We ran LDA on MnTe4 [P4/mcc, #124] (remark: not the ground state) and found that its cell volume per atom is 27.6 Å³/atom.